Calculated properties

[harmonic transition-state theory on RPBE//rev-vdW-DF2] Langmuir–Hinshelwood step Ir(CH₂CHCH₂)₃* + O* → Ir(CH₂CHCH₂)₂(CH₂CHCH)* + OH* on the (211) surface of Ir precovered with 7.7 O per nm², 1.82 nm² cell (remark: a lower path, on which other bonds change too, may exist; may be too fast, as any rise to the separated fragments isn't counted): log10 k_fwd (s⁻¹ per site, unit coverages) at 200 °C = -20.4, log10 k_fwd (s⁻¹ per site, unit coverages) at 300 °C = -14.9, log10 k_fwd (s⁻¹ per site, unit coverages) at 400 °C = -11.0
[harmonic transition-state theory on r²SCAN+rVV10//rev-vdW-DF2] reaction MoH2Cp2* → MoH2(cyclo[CCHCHCHCH])(Cp)* + H* on Mo(110) (remark: the same calculation in rev-vdW-DF2 missed its lab check on barriers; an adsorbate's ring lies on the surface, and has nearly left its metal; it probably has a faster way to split): log10 of the forward rate constant in s⁻¹ at 200 °C = 4.1, log10 of the forward rate constant in s⁻¹ at 300 °C = 5.7, log10 of the forward rate constant in s⁻¹ at 400 °C = 6.8, log10 of the reverse rate constant in s⁻¹ at 300 °C, per site at unit coverages = -2.3
[harmonic transition-state theory on RPBE//rev-vdW-DF2] Ru(acac)3* ⟶ Ru(acac)2* + acac* over Ru(10-15) at a precoverage of 5.9 NH nm⁻², 1.69 nm² cell, acac: acetylacetonate (remark: the layer rearranges into a higher form than its reference, and a lower one may exist; the search may have missed a lower arrangement of the layer; may be too fast, as any rise to the separated fragments isn't counted; the reactant is unbound in this method, so this means little): log10 of the forward rate constant in s⁻¹ at 200 °C = 10.1, log10 of the forward rate constant in s⁻¹ at 300 °C = 10.6, log10 of the forward rate constant in s⁻¹ at 400 °C = 10.9
[harmonic transition-state theory on optB88-vdW//rev-vdW-DF2] reaction Rh(CH2CHCHCH2)(Cp)* + H* → Rh(CH2CHCHCH2)* + CpH* on Rh(211) precovered with 11.2 H per nm², 1.78 nm² cell (remark: the same calculation in rev-vdW-DF2 missed its lab check on clean surfaces' barriers; the barrier may be too low, as DFT didn't follow the whole path; DFT didn't follow the whole path; may be too fast, as any rise to the separated fragments isn't counted): log10 k_fwd (s⁻¹ per site, unit coverages) at 200 °C = 5.6, log10 k_fwd (s⁻¹ per site, unit coverages) at 300 °C = 6.9, log10 k_fwd (s⁻¹ per site, unit coverages) at 400 °C = 7.9